Computed values

Task: estimate the SevenNet-l3i5 (machine-learned potential) result for Al<sub>5</sub>Ni<sub>3</sub>PtIr [P4mm].
Answer: energy of formation -0.79 eV/atom

Task: estimate the DFT (PBEsol) result for Pd<sub>2</sub>Mn [Cmcm] (using the MnFe<sub>2</sub> cell parameters).
Answer: mean distance to the nearest neighbour 2.381 Å and mean distance from the Pd site to its 12 nearest neighbours 2.416 Å

Task: estimate the hybrid DFT (HSE06) result for VSn2PtS8 [P-3m1] (on the lattice of VSn2PtSe8).
Answer: largest spin moment on one atom 1.258 μB

Task: estimate the GFN1-xTB (tight binding) result for Ag7Cu [R-3m] (-3% biaxial strain in the (0001) plane).
Answer: volume 17.9 Å³/atom